{"formula": "p(2×2) asymmetric-dimer model of clean Si(100)", "case": "one impact of a neutral 5 eV F atom, perpendicular impact on a slab at 0 K, lateral offsets of 1.79 Å from an uppermost Si and 0.84 Å from Si lying 1.4 Å below the top, depth positive below the highest host atom", "xc": "r²SCAN molecular dynamics", "remark": "the total energy wasn't well conserved; one trajectory, not a mean", "ΔPE at 1.2 fs [eV]": -0.99, "ΔPE at 9.1 fs [eV]": -1.57, "ΔPE at 16.6 fs [eV]": -2.60, "ΔPE at 23.6 fs [eV]": -3.57, "ΔPE at 30.6 fs [eV]": -1.54, "ΔPE at 32.9 fs [eV]": -0.84}
{"formula": "WN", "sg": "Pm-3m, no. 221", "case": "Mo impurity, Δμi ≤ 0 and vacancy E_f ≥ 0 as the only bounds on the rich limits, no limits from other compounds", "xc": "optB86b-vdW on r²SCAN geometries", "remark": "not checked against measurements; this route is in doubt", "equilibrium Ea for interstitial diffusion from the ground-state site, W-rich [eV]": 5.58, "equilibrium Ea for interstitial diffusion from the ground-state site, N-rich [eV]": 6.66}
{"formula": "a-SiO2 with an OH site density of 4.1 sites/nm²", "case": "reaction O-H* + Ta(NMe2)5 → O-Ta(NMe2)4* + HNMe2 (Ta(NMe2)5 = pentakis(dimethylamido)tantalum) at a full inhibitor layer of (dimethylamino)trimethylsilane (bound by SiMe3(NMe2) + H* → SiC3H9* + C2H7N; 2.8 per nm²), less one molecule per cell,, 1.45 nm² supercell, gas pressure 10 Pa", "xc": "transition-state theory on optB88-vdW//r²SCAN+rVV10", "remark": "not checked against measurements; one patch of a glass that a learned potential made; the slab has a lower form; with estimated vibrations", "log10 of the site-normalized net reaction rate in s⁻¹ at 150 °C, with competing channels neglected": -1.3, "log10 of the site-normalized net reaction rate in s⁻¹ at 250 °C, with competing channels neglected": -1.9, "log10 of the site-normalized net reaction rate in s⁻¹ at 350 °C, with competing channels neglected": -2.4}
{"formula": "monoclinic ZrO2", "case": "O-site N (NO), lowest-energy configuration for each charge state", "xc": "HSE06", "remark": "not checked against measurements", "trap level Et − Ev (4+/2+) [eV]": 1.51, "pressure derivative of the (+4/+2) level position above the valence-band maximum [meV/GPa]": -17, "d[EC − ε(+4/+2)]/dP [meV/GPa]": 13}
{"formula": "gaseous AsO2F", "case": "name: fluorodioxoarsenic", "xc": "ωB97X-D3(BJ)", "zero-point energy EZP [eV]": 0.233}
{"formula": "the gas-phase dissociation Co(SiCl3)(CO)3⁺ → Co(SiCl3)(CO)2⁺ + CO", "xc": "ωB97M-V//ωB97X-D3(BJ)", "remark": "not checked against measurements; far from the other functionals; the double hybrid and the other functionals disagree", "fragmentation energy at 0 K [eV]": 0.93}
{"formula": "W(CH2)(CH3)5 adsorbed on Si-terminated tetragonal WSi2(112)", "xc": "rev-vdW-DF2", "remark": "some starts fell apart, so it may be short-lived", "sum of net atomic Bader charges over the adsorbate [e]": -0.70, "work function change upon adsorption at one adsorbate per 1.24 nm² [eV]": -0.18, "wavenumber of the stiffest harmonic adsorbate mode [1/cm]": 3047}
{"formula": "gas-phase dissociative electron attachment e⁻ + GeH3(SMe) → GeH2(SMe)⁻ + H", "xc": "B2GP-PLYP-D3(BJ)//ωB97X-D3(BJ)", "remark": "not checked against measurements", "0 K thermochemical limit for the reaction [eV]": 1.44}
{"formula": "amorphous phase of In-Ga-Zn-O with 1:1:2 cation stoichiometry", "case": "Ga atom (bonded to 4 O; 3.53 Å from the defect) at an O vacancy holding one H (charge +1; as H on metal; the missing O was bonded to 1 In, 1 Ga and 2 Zn; nearest metals In at 2.0 Å, Zn at 2.3 Å, Zn at 2.4 Å, Ga at 2.7 Å and Zn at 3.5 Å)", "xc": "r2SCAN", "remark": "not checked against measurements; a learned potential made the glass; includes a lasting rearrangement of the glass; without the cell's charged background, about 0.2 eV higher per unit of positive charge; with the core hole its sign may differ", "initial-state ΔBE(Ga 1s) vs. the Ga mean in the defect-free film [eV]": 0.54, "ΔEB(Ga 1s, initial state) with respect to the same site in the defect-free cell [eV]": -0.04}
{"formula": "B3 AlAs", "case": "Al-site vanadium, charge-neutral, N↑ − N↓ = 2", "xc": "r2SCAN", "interatomic separation r(V-As) for the 4 As atoms closest to V [Å]": 2.48, "V–As bond-stretching stiffness for each of the 4 As atoms closest to V [eV/Å²]": 6.7}
{"formula": "TaSi2", "sg": "P6222", "case": "S on Si's site at the stacking fault on (0001), with a shift of 1/6[2-1-10]", "xc": "r2SCAN", "remark": "not checked against measurements", "segregation energy at the site closest to the fault plane (negative = bound) [eV]": -0.291, "segregation energy at the lowest-energy site near the fault (negative = bound) [eV]": -0.482, "Δγ per 1% of sites (dilute random solution estimate) [mJ/m²]": -15.3}
{"formula": "amorphous In-Ga oxide (In:Ga = 1:5)", "case": "H atom (neighbours Ga at 1.65 Å (which has 4 O), In at 2.04 Å (5 O); nearest O at 2.53 and 2.54 Å) at an O vacancy holding one H (charge 0; as H on metal; the missing O was bonded to 1 In and 3 Ga; nearest metals Ga at 1.9 Å, Ga at 2.1 Å, In at 2.3 Å, Ga at 2.3 Å and In at 3.5 Å)", "xc": "LAK on r²SCAN geometries", "remark": "a learned potential made the glass; it may ionize in a larger cell; this form is never the stable one in HSE06", "s-orbital spin population in the atom's PAW sphere [electrons]": 0.013}